V$_3$CoNi$_2$ [P4/mmm, no. 123] by PET-OMat-S (machine-learned potential) => cell volume per atom 11.8 Å^3/atom
Sc$_4$TaP$_3$N$_2$ [Imm2, no. 44] by DFT (r2SCAN) => E$_f$ -1.45 eV/atom
Cd$_2$HgS$_2$Se [Cmc2$_1$, no. 36] by hybrid DFT (HSE06) => calculated electronic band gap 1.45 eV
Ta2V2CN3 [P3m1], neutral C-on-N antisite (site 1 of 3), 32-atom cell by DFT (r2SCAN) => average outward breathing displacement of the defect's nearest neighbours 0.023 Å, largest displacement magnitude among host-lattice atoms 0.154 Å
ScI3 [R-3], sheet, 4 layers by HISS => calculated minimum vertical band gap 3.855 eV
Y$_3$Ag$_3$SnSe$_8$ [R-3m, no. 166], point defect $\mathrm{Cd_{Ag}}$, 1 of 6 replaced by hybrid DFT (HSE06) (remark: doubtful: it includes the strain energy of another functional's geometry) => energy of substitution -0.66 eV
K2TaSnO6 [Fm-3m], neutral Sn interstitial, 30-atom cell, from the pure elements by DFT (r2SCAN) (remark: doubtful: it includes the strain energy of another functional's geometry) => energy of formation 0.04 eV
CaYRh$_2$(110) [P4/mmm, no. 123], 9.5 Å thick layer by DFT (r2SCAN) => γ$_{surf}$ 1.31 J m⁻²
ZrNiGe2 [P4/nmm], neutral Zr vacancy, 32-atom cell, from the pure elements by DFT-LDA (remark: doubtful: it includes the strain energy of another functional's geometry) => energy of formation 4.13 eV
LaHfNbN$_3$(100) [P2$_1$/m, no. 11], 16.7 Å thick layer by HSE03 (remark: doubtful: it includes the strain energy of another functional's geometry) => γ$_{surf}$ 2.21 J m⁻²
Y$_4$GeBi$_2$Te [P2/m, no. 10], neutral point defect $\mathrm{Bi_{Ge}}$, 32-atom supercell, elemental reference states by DFT (r2SCAN) => energy of formation -0.40 eV
RuPt(10-11) [R-3m, no. 166], 7.0 Å thick layer by DFT (r2SCAN) => WF 5.32 eV